DFT results

Task: estimate the PBEsol+D3(BJ) result for In4Al2P3As3 (R3) (remark: doubtful: it includes the strain energy of another functional's geometry).
Answer: formation enthalpy -0.2 eV/atom

Task: estimate the MACE-MPA-0 (machine-learned potential) result for Ru₄Zr₃Sc (R3̄m).
Answer: formation enthalpy -0.7 eV/atom

Q: What does DFT (PBEsol) give for Cd2HgS2Se (Imm2)?
A: The formation enthalpy is -0.5 eV/atom.

Task: estimate the r2SCAN+SOC result for Ru₆Ti₅Sb (Immm) (remark: doubtful: it includes the strain energy of another functional's geometry).
Answer: formation enthalpy -0.7 eV/atom

Q: What does SOGGA give for Ni₂Y₇TeSe (Imm2) (remark: doubtful: it includes the strain energy of another functional's geometry)?
A: The formation enthalpy is -0.7 eV/atom.

Task: estimate the DFT (PBEsol) result for Zr₄MgN₅ (I4/m).
Answer: formation enthalpy -1.8 eV/atom

Task: estimate the DFT (r2SCAN) result for FeSc₂Si₂ (C2/m).
Answer: formation enthalpy -0.7 eV/atom

Task: estimate the PBEsol+D3(BJ) result for Hg₂CdTe₃ (Cmc2₁) (remark: doubtful: it includes the strain energy of another functional's geometry).
Answer: formation enthalpy -0.1 eV/atom

Q: What does DFT-LDA give for ZnCa₃ (Pnma) (remark: doubtful: it includes the strain energy of another functional's geometry)?
A: The formation enthalpy is 0.0 eV/atom.

Q: What does MACE-MPA-0 (machine-learned potential) give for FeSbSe (P2₁/c)?
A: The formation enthalpy is -0.3 eV/atom.

Task: estimate the TM result for Cs2NbBr2I4 (C2/m) (remark: doubtful: it includes the strain energy of another functional's geometry).
Answer: formation enthalpy -1.3 eV/atom

Task: estimate the TM result for Pd₆BC (P312).
Answer: formation enthalpy 0.0 eV/atom

Q: What does MACE-MPA-0 (machine-learned potential) give for Cu2Ag4ZnO8 (I4/mmm)?
A: The formation enthalpy is -0.5 eV/atom.

Q: What does DFT (r2SCAN) give for Ag₈VTi₅ (Cmmm) (remark: not the ground state; doubtful)?
A: The formation enthalpy is 0.1 eV/atom.

Q: What does DFT (PBEsol) give for Pt₆Co₅Fe (P4/mmm)?
A: The formation enthalpy is -0.1 eV/atom.

Q: What does PET-MAD-S 1.6 (machine-learned potential) give for Mo₂Si₃C₅ (Imm2)?
A: The formation enthalpy is 0.2 eV/atom.

Task: estimate the r2SCAN+rVV10 result for Ni₂Se₃ (R3̄c).
Answer: formation enthalpy -0.3 eV/atom

Task: estimate the WC result for In₂Zn₃Se₆ (R3).
Answer: formation enthalpy -0.6 eV/atom

Q: What does DFT (r2SCAN) give for CoNbP (P6̄2m)?
A: The formation enthalpy is -0.8 eV/atom.

Task: estimate the DFT-LDA result for Mg2Pt3Al (Cmmm) (remark: doubtful: it includes the strain energy of another functional's geometry).
Answer: formation enthalpy -0.9 eV/atom

Q: What does MACE-MPA-0 (machine-learned potential) give for Cu2GeSe2Te (Imm2)?
A: The formation enthalpy is -0.2 eV/atom.

Q: What does hybrid DFT (HSE06) give for ordered Cd₀.₂₅Zn₀.₇₅Se₀.₅Te₀.₅ (R3m)?
A: The formation enthalpy is -0.7 eV/atom.

Task: estimate the hybrid DFT (HSE06) result for Au₃SnTa₁₂ (Fm3̄).
Answer: formation enthalpy -0.1 eV/atom

Task: estimate the WC result for ordered Zn₀.₅Cd₀.₅Se₂ (P2₁/c) (remark: doubtful: it includes the strain energy of another functional's geometry).
Answer: formation enthalpy -0.3 eV/atom

Task: estimate the MACE-MPA-0 (machine-learned potential) result for Al₂ZnO₄ spinel.
Answer: formation enthalpy -2.8 eV/atom
In the lab, it shows a formation enthalpy of -2071.1 kJ/mol, or -3.0665 eV/atom (cubic, 298 K).

Q: What does MS2 give for Ga₄InAu₃Ca₂ (P4̄m2)?
A: The formation enthalpy is -0.6 eV/atom.

Task: estimate the DFT (r2SCAN) result for Ca3Ag2Ge4 (C2/m).
Answer: formation enthalpy -0.5 eV/atom

Q: What does r2SCAN+SOC give for InRuZrSc (P4mm) (remark: doubtful: it includes the strain energy of another functional's geometry)?
A: The formation enthalpy is -0.6 eV/atom.

Task: estimate the MACE-MPA-0+D3(BJ) (machine-learned potential) result for SrSnS3 (R-3).
Answer: formation enthalpy -1.2 eV/atom

Task: estimate the DFT (PBEsol) result for Ti2CoNi3Al10 (Amm2).
Answer: formation enthalpy -0.5 eV/atom

Q: What does TM give for Ag₃SiTe₄ (I4̄2m) (remark: doubtful: it includes the strain energy of another functional's geometry)?
A: The formation enthalpy is 0.1 eV/atom.

Task: estimate the DFT (r2SCAN) result for Ga₆Co₅Fe (Immm).
Answer: formation enthalpy -0.1 eV/atom